First-principles data

HSE06 on r2SCAN+rVV10 geometries gives a t-HfO<sub>2</sub> (110) slab in vacuum (P42/nmc, 6 cation layers) (1 adsorbed HCl per face per 26 Å² surface unit cell, indices based on a 3.6 × 3.6 × 5.2 Å unit cell) (remark: not checked against measurements; the film left that phase as it relaxed, and what it became depends on the search; sensitive to the arrangement of H) an absolute electrostatic potential energy difference between the vacuum regions on either side of the slab of 0.00 eV.

HSE06 on r2SCAN+rVV10 geometries predicts that a free-standing (010) slab of polar orthorhombic (Pca21) ZrO<sub>2</sub> with 4 cation layers (polar c axis, coverage of 2 H<sub>2</sub>O per 27 Å² on each face) (remark: not checked against measurements; it may have no barrier to the lower form; sensitive to the arrangement of H; only metastable) has an absolute electrostatic potential energy difference between the vacuum regions on either side of the slab of 0.00 eV and an ionisation energy change ΔIE from the bare film (bulk band-edge reference, two-face average) of -0.39 eV.

r2SCAN on r2SCAN+rVV10 geometries gives a t-Hf<sub>0.5</sub>Zr<sub>0.5</sub>O<sub>2</sub> (001) slab in vacuum (P42/nmc, 6 cation layers) (Miller indices referred to a 3.6 × 3.6 × 5.2 Å cell, alternating Hf and Zr planes, 1 HCl adsorbed per 26 Å² cell on each surface) (remark: not checked against measurements; the film left that phase as it relaxed, and what it became depends on the search; sensitive to the arrangement of H) an absolute electrostatic potential energy difference between the vacuum regions on either side of the slab of 0.00 eV.